DFT results

Task: estimate the ωB97X-D3(BJ) result for the gas-phase reaction PtHF₅ + H₂ → PtH₂F₄ + HF.
Answer: Pt–H internuclear separation for the new bond in the first-listed product 2.15 angstrom, BO_Mayer(Pt–H) of the new bond in product 1 0.00, first product's Hirshfeld charge on platinum 0.69 e, r_H–F (new bond in product 2) 0.93 angstrom and Mayer bond order (MBO) of the newly formed H–F bond in the second product 0.97